ZrO2 in the tetragonal P42/nmc structure with Bi replacing 12.5% of the cations, charge-balanced by vacancies on 3.12% of the O sites, zero external stress, random alloy modelled by one Zr28Bi4O62 SQS
functional: r²SCAN+rVV10
mean Bader charge of Bi: 1.98 e
mean Bader charge of Zr: 2.69 e
mean Bader charge of O: -1.34 e